Computed values

Formula; Case; Functional; Remark; Shortest distance from the molecule's C to the surface's Hf [Å]; net Bader charge of the adsorbed molecule [e]
amorphous HfO2 with 6.7 OH/nm²; pyrrole adsorbed, in-plane cell area 1.19 nm²; r²SCAN+rVV10; one patch of a glass that a learned potential made; 2.98; 0.04